Calculated properties

Formula  Space group  Functional  Result  experiment
SrTiO₃ (STO)  R3̄  DFT (r2SCAN)  volumetric mass density 4.608 g/cc; mean nearest-neighbor separation 1.999 angstrom; lattice constant a 5.378 angstrom; cell length c 15.84 angstrom; average distance from the Sr site to its 6 nearest neighbors 2.511 angstrom  SrTiO3 (cubic, Pm-3m): density = 5.1 g/cm³ (298 K)
Hf₆TeSe₃  Amm2  r2SCAN+D3(BJ)  volumetric mass density 10.76 g/cc; mean nearest-neighbor separation 2.757 angstrom; lattice constant a 5.046 angstrom; unit-cell parameter b 5.045 angstrom; cell length c 17.40 angstrom; Te–neighbour distance averaged over the 5 closest atoms 2.926 angstrom  -